{"compound": "cubic Pt (111)/orthorhombic IrGe (011) stack", "method": "r2SCAN+rVV10", "work of separation [J/m²]": 3.17, "shortest distance across [Å]": 2.33, "contact potential [eV]": 1.06}
{"compound": "orthorhombic KAs (001)/tetragonal FeF2 (001) stack, lattice match 2", "method": "r2SCAN+rVV10", "work of separation [J/m²]": 1.10, "shortest distance across [Å]": 2.45, "interface dipole [eV]": -2.55}
{"compound": "Fm-3m MgO(100) on Pbcn Rh2S3(100)", "method": "r2SCAN+rVV10", "work of separation [J/m²]": 0.642, "shortest distance across [Å]": 2.60, "interface dipole [eV]": -1.17}
{"compound": "cubic PdCu3 (110)/orthorhombic Ca2SiO4 (010) stack", "method": "r2SCAN+rVV10", "remark": "this method failed a lab check: work of separation", "work of separation [J/m²]": 1.24}